Calculated properties

With DFT (PBE), we obtain for NaB2F7 (space group C2) a density of 2.03 g/cm³, an energy above competing phases of 1 meV/atom and a cohesive energy of 5.07 eV/atom. With r2SCAN meta-GGA, we obtain for SiPN₃ (space group C2/m, no. 12) a density of 4.00 g/cm³, an energy above competing phases of 103 meV/atom and a cohesive energy of 5.20 eV/atom. Calculations on BiIrS₃ (space group Pnma, no. 62) with r²SCAN+D4 yield a density of 8.24 g/cm³ and an energy above competing phases of 12 meV/atom. With DFT (PBE), we obtain for Bi₃O₃ClF₂ (space group P4/nmm, no. 129) a density of 7.98 g/cm³ and a cohesive energy of 3.89 eV/atom. Calculations on La(CO3)(OH) (space group Imm2) with r²SCAN+rVV10 yield a density of 4.31 g/cm³, an energy above competing phases of 109 meV/atom and a cohesive energy of 5.96 eV/atom. With r2SCAN meta-GGA, we obtain for Gd₂Y₃P₄ (space group R3̄m, no. 166) a density of 5.18 g/cm³, an energy above competing phases of 23 meV/atom, a cohesive energy of 5.39 eV/atom and a states at Fermi level of 0.35 per eV per atom. Calculations on TlMnF₄ (space group C2/c, no. 15) with r2SCAN meta-GGA yield a density of 6.11 g/cm³, an energy above competing phases of -36 meV/atom and a cohesive energy of 4.08 eV/atom. With r2SCAN meta-GGA, we obtain for CsPbBiF₆ (space group C2/m, no. 12) a density of 6.53 g/cm³, an energy above competing phases of 30 meV/atom and a cohesive energy of 3.90 eV/atom. Calculations on YTi₂Ga₄ (space group I4/mmm, no. 139) with DFT (PBE) yield a density of 6.14 g/cm³, an energy above competing phases of 9 meV/atom, a cohesive energy of 4.15 eV/atom and a states at Fermi level of 0.77 per eV per atom. Experiment gives CsF (Fm-3m) a density of 4.64 g/cm³ (single crystal) and a cohesive energy of 711 kJ/mol (heats of formation). With r2SCAN meta-GGA, we obtain for CsCl-type CsF (space group Pm-3m) a density of 5.25 g/cm³, an energy above competing phases of 72 meV/atom and a cohesive energy of 3.56 eV/atom. Calculations on In₃PH₂Te₃ (space group P1, no. 1) with r2SCAN meta-GGA yield a density of 4.50 g/cm³ and a cohesive energy of 2.71 eV/atom. Calculations on Sc₂H (space group P6̄m2, no. 187) with DFT (PBE) yield a density of 2.94 g/cm³, an energy above competing phases of 18 meV/atom, a cohesive energy of 3.82 eV/atom and a states at Fermi level of 0.73 per eV per atom. Calculations on ordered Hg₀.₅Cd₀.₅O (space group Cm, no. 8) with r2SCAN meta-GGA yield a density of 9.01 g/cm³, an energy above competing phases of 17 meV/atom and a cohesive energy of 2.64 eV/atom. With r2SCAN meta-GGA, we obtain for A15 V₃Ir a density of 10.65 g/cm³, a cohesive energy of 5.85 eV/atom and a states at Fermi level of 0.45 per eV per atom. Calculations on HfPtAl (space group P6₃/mmc, no. 194) with r2SCAN meta-GGA yield a density of 13.00 g/cm³, an energy above competing phases of 117 meV/atom, a cohesive energy of 6.21 eV/atom and a states at Fermi level of 0.39 per eV per atom. Experiment gives EuCl2 (Pnma) a density of 4.9 g/cm³ (PbCl2 type, 298 K, X-ray diffraction). Calculations on PbCl2-type europous chloride with r²SCAN+rVV10 yield a density of 5.03 g/cm³, an energy above competing phases of -80 meV/atom and a cohesive energy of 4.51 eV/atom. Calculations on La₂RhIr₃Si₄ (space group Ibam, no. 72) with r2SCAN meta-GGA yield a density of 10.07 g/cm³, an energy above competing phases of 1 meV/atom, a cohesive energy of 6.46 eV/atom and a states at Fermi level of 0.36 per eV per atom. With DFT (PBE), we obtain for Li₃CuS₂ (space group P4̄m2, no. 115) a density of 2.76 g/cm³, an energy above competing phases of 19 meV/atom and a cohesive energy of 3.45 eV/atom. Experimentally, BaVS3 (hexagonal, P63/mmc) has a density of 4.28 g/cm³ (X-ray diffraction). Calculations on BaVS3 (space group Fdd2) with r2SCAN meta-GGA yield a density of 4.09 g/cm³ and a cohesive energy of 4.67 eV/atom. In experiments on K2ReBr6 (J1_1 type, Fm-3m), the density is 4.4 g/cm³ (X-ray density). With r²SCAN+rVV10, we obtain for K2ReBr6 (space group I4/m) a density of 4.54 g/cm³, an energy above competing phases of -81 meV/atom and a cohesive energy of 3.26 eV/atom. Calculations on RbYCdO₃ (space group Cmcm, no. 63) with r²SCAN+rVV10 yield a density of 4.93 g/cm³, an energy above competing phases of 174 meV/atom and a cohesive energy of 4.79 eV/atom. Calculations on trilithium tantalate (space group P2/c, no. 13) with r2SCAN meta-GGA yield a density of 5.92 g/cm³, an energy above competing phases of -23 meV/atom and a cohesive energy of 5.71 eV/atom. Experiment gives PdBi (sobolevskite, P63/mmc) a density of 11.88 g/cm³ (X-ray density). With r2SCAN meta-GGA, we obtain for PdBi (space group P63/mmc) a density of 11.58 g/cm³, a cohesive energy of 3.39 eV/atom and a states at Fermi level of 0.435 per eV per atom. With r²SCAN+U, we obtain for KNaAg3F5 (space group R3m) a density of 5.40 g/cm³. In the lab, Ni2TiSn (Fm-3m) shows a density of 8.35 g/cm³ (AlCu2Mn type, powder, X-ray density). Calculations on Ni2TiSn (space group Fm-3m) with r2SCAN meta-GGA yield a density of 8.45 g/cm³, an energy above competing phases of 55 meV/atom, a cohesive energy of 4.74 eV/atom and a states at Fermi level of 0.58 per eV per atom. In experiments on RbReO4 (I41/a), the density is 4.99 g/cm³ (H0_4). With r²SCAN+rVV10, we obtain for scheelite-type rubidium perrhenate a density of 5.15 g/cm³, an energy above competing phases of -171 meV/atom and a cohesive energy of 5.43 eV/atom. In experiments on Li2SrSnS4 (I-42m), the density is 3.296 g/cm³ (tetragonal, calculated from X-ray cell). With r²SCAN+rVV10, we obtain for Li₂SrSnS₄ (space group I4̄2m, no. 121) a density of 3.28 g/cm³, an energy above competing phases of -15 meV/atom and a cohesive energy of 4.06 eV/atom. Calculations on Hg₃Te₂Se (space group C2, no. 5) with r2SCAN meta-GGA yield a density of 8.26 g/cm³, an energy above competing phases of 27 meV/atom and a cohesive energy of 1.60 eV/atom. Calculations on Cs₂WNF₅ (space group I4mm, no. 107) with r2SCAN meta-GGA yield a density of 4.68 g/cm³ and a cohesive energy of 4.66 eV/atom. With r²SCAN+U, we obtain for Li₂AlCrO₄ (space group P2/m, no. 10) a density of 3.88 g/cm³ and an energy above competing phases of 6 meV/atom. Calculations on UNpTi (space group P-6m2) with r2SCAN meta-GGA yield a density of 16.07 g/cm³, a cohesive energy of 4.85 eV/atom and a states at Fermi level of 1.016 per eV per atom. Calculations on Hf₄Zr₂Ni₃ (space group I4/mcm, no. 140) with DFT (PBE) yield a density of 10.89 g/cm³, an energy above competing phases of 5 meV/atom, a cohesive energy of 6.15 eV/atom and a states at Fermi level of 1.01 per eV per atom.